First-principles data

Crystal  Space group  Functional  Bulk modulus K [GPa]
hexagonal zinc metatitanate  -  r2SCAN+U  194
Ta₅C₄H  I4/m, no. 87  r2SCAN meta-GGA  305
Ca₂CoMnSi₂O₁₀  P1̄, no. 2  r2SCAN meta-GGA  139
Fe₆Co₄AuGa  P4/mmm, no. 123  r2SCAN meta-GGA  179
ordered NiGe₀.₄Si₀.₆  P2₁/c, no. 14  r2SCAN meta-GGA  168
Ta₄Pt₂C₃  P3̄m1, no. 164  r2SCAN meta-GGA  269
NaTlF4  P3  r2SCAN+rVV10  91
MnTi₂O₆  C2/m, no. 12  r2SCAN+U  192